First-principles data

| Crystal | Symmetry | Case | Theory | Remark | Largest single-site spin moment (m_max) [μ_B] |
|---|---|---|---|---|---|
| CsRb₂Au₃As₂ (cesium rubidium gold arsenide) | #166 | neutral As-site vacancy, 32 atoms per supercell | DD-RSH-CAM | - | 0.017 |
| MgCoO₃ (magnesium cobalt oxide) | #148 | (0001) slab, 18.0-Å-thick slab | HSE03 | - | 1.040 |
| NaGdSe₂ (sodium gadolinium selenide) | #166 | (11-20) slab, 8.3-Å-thick slab | r²SCAN | - | 7.029 |
| MnAu3 | P63/mmc | (0001) surface, 9.4 Å film | HSE | not the ground state | 4.656 |
| TiSi₄C₅ | #44 | neutral Ti-site vacancy, 50 atoms per supercell | r²SCAN | doubtful: two programs disagree under PBEsol | 0.483 |
| Pu₄S₃OF₄ | #121 | - | BEEF-vdW | - | 5.064 |
| KNaMg₂P₂ (potassium sodium magnesium phosphide) | #99 | neutral P-site vacancy (site 2 of 2), 24 atoms per supercell | HLE17 | - | 0.052 |
| thortveitite (Sc₂Si₂O₇) | - | substitutional Nb impurity at the Sc site, 1-in-6 replacement | r²SCAN | doubtful | 1.184 |
| Cs₂TlMnCl₆ (cesium thallium manganese chloride) | - | (110)-oriented film, approximately 8 Å thick, indexed in the ordered unit cell, with I on the outermost Cl sites | HSE | - | 4.245 |
| Na₄CoO₄ (sodium cobalt oxide) | #2 | - | N12 | not the ground state | 2.848 |
| LaTaO4 | Cmc21 | Pd substituting for Ta, 12.5% Pd | r²SCAN | doubtful: the cells may be in different spin or electronic states, so their differences needn't come from the stated change | 0.551 |
| MnTe2 | P-3m1 | Ti substituting for Mn, 1 in 9 | HSE | - | 4.016 |